* Li5MnI8 (Cmmm, orthorhombic): r2SCAN+U+rVV10 ρ × λ (worst axis) 331 ×10⁻¹⁶ Ω m², spin polarization P of the electric current 100 %
* TaPdAl2 (P4/mmm, tetragonal): DFT (r2SCAN) ρ × λ (worst axis) 15.8 ×10⁻¹⁶ Ω m²
* CaMg3Rh2 (P6/mmm, hexagonal): DFT (r2SCAN) ρ × λ (worst axis) 27.6 ×10⁻¹⁶ Ω m²
* Cu5Sb2 (Ibam, orthorhombic): DFT (r2SCAN) ρ × λ (worst axis) 15.8 ×10⁻¹⁶ Ω m²
* La4CoRu (P21/c, monoclinic): DFT (r2SCAN) ρ × λ (worst axis) 57.2 ×10⁻¹⁶ Ω m²
* La2ZnAl7 (P-4m2): DFT (r2SCAN) ρ × λ (worst axis) 17.2 ×10⁻¹⁶ Ω m²
* Ca2ZnGe3 (P63/mmc, hexagonal): DFT (r2SCAN) ρ × λ (worst axis) 175 ×10⁻¹⁶ Ω m²
* LiTa2H6 (C2/m): DFT (r2SCAN) ρ × λ (worst axis) 853 ×10⁻¹⁶ Ω m²
* Sc3VRu4 (P4/mmm): DFT (r2SCAN) ρ × λ (worst axis) 22.3 ×10⁻¹⁶ Ω m²
* Ti8VSn2 (Immm, orthorhombic): DFT (r2SCAN) ρ × λ (worst axis) 56.0 ×10⁻¹⁶ Ω m²
* EuNpO4 (R-3m, rhombohedral): r2SCAN+U ρ × λ (worst axis) 534 ×10⁻¹⁶ Ω m², spin polarization P of the electric current 100 %
* BaCu2Ga (R-3m, rhombohedral): DFT (r2SCAN) ρ × λ (worst axis) 53.0 ×10⁻¹⁶ Ω m²